Simulation summary

Compound & Space group & Case & Functional & Remark & Relaxation volume ΔV_rel of the +1 charge state, Fermi energy at the valence band edge [Å³] & Relaxation volume of the defect with charge +1, electron chemical potential at the CBM [Å³] \\
\hline
alpha-Al2O3 & R-3c & N on O's site next to a vacancy of O, in the lowest form on its migration path & DFT-PBEsol & a rival form or path lies close; not checked against measurements & 4.6 & 12.8 \\